DFT results

With PBEsol, we obtain for Σ3 [1-10](111) symmetric tilt grain boundary in fcc Cu (remark: the same calculation in r2SCAN missed its lab check; sensitive to the k-points) a grain boundary energy of 0.020 J/m².
Calculations on the Σ43 (335)[1-10] symmetric tilt grain boundary in fcc Ir with r2SCAN (remark: this method missed its lab check) yield a grain boundary energy of 1.444 J/m² and an excess volume per area of 0.22 Å.
Calculations on the Σ29 (730)[001] symmetric tilt grain boundary in bcc W with r2SCAN (remark: this method missed its lab check) yield a grain boundary energy of 2.956 J/m² and an excess volume per area of 0.32 Å.
With PBEsol, we obtain for the Σ29 (520)[001] symmetric tilt grain boundary in bcc Ta (remark: the same calculation in r2SCAN missed its lab check) a grain boundary energy of 1.648 J/m².
Calculations on the Σ99 (557)[1-10] symmetric tilt grain boundary in fcc Rh with r2SCAN (remark: this method missed its lab check) yield a grain boundary energy of 1.218 J/m² and an excess volume per area of 0.19 Å.